Computed values

HSE06 gives TiHfC (P4/nmm, No. 129) (remark: doubtful: it includes the strain energy of another functional's geometry) a ΔEf of -0.36 eV atom⁻¹.
PET-OMat-S (machine-learned potential) predicts that Hg6S4SeTe (P3m1, No. 156) has a ΔEf of -0.12 eV atom⁻¹.
r2SCAN predicts that AgZrF6 (Fm-3m, No. 225) (remark: doubtful) has a ΔEf of -2.93 eV atom⁻¹.
PET-OMat-S (machine-learned potential) predicts that Al4Ni2CoTi (P4/mmm, No. 123) has a ΔEf of -0.51 eV atom⁻¹.
LAK predicts that GaInAg2GeO6 (C2, No. 5) (remark: doubtful: it includes the strain energy of another functional's geometry) has a ΔEf of -1.52 eV atom⁻¹.
PBEsol+D3(BJ) predicts that Rb3NaAu2As2 (Pm) (remark: doubtful: it includes the strain energy of another functional's geometry) has a ΔEf of -0.43 eV atom⁻¹.
LDA gives α-Fe2O3 (R-3c) (remark: doubtful: it includes the strain energy of another functional's geometry) a ΔEf of -1.30 eV atom⁻¹. Experimentally, it has a formation enthalpy of -824.2 kJ/mol (haematite, 298.15 K).
PBEsol gives Ni5Ca (P6/mmm, No. 191) a ΔEf of -0.09 eV atom⁻¹.
vdW-DF2 predicts that MnZr3Sc3Sb2 (P-62m, No. 189) (remark: doubtful: it includes the strain energy of another functional's geometry) has a ΔEf of -0.35 eV atom⁻¹.
r2SCAN gives Bi2AlBa7O2 (I4/mmm, No. 139) a ΔEf of -1.49 eV atom⁻¹.
r2SCAN gives Pb2SnSi3C6 (P1) a ΔEf of 0.81 eV atom⁻¹.
r2SCAN predicts that AsTaO4 (P-4m2) has a ΔEf of -1.98 eV atom⁻¹.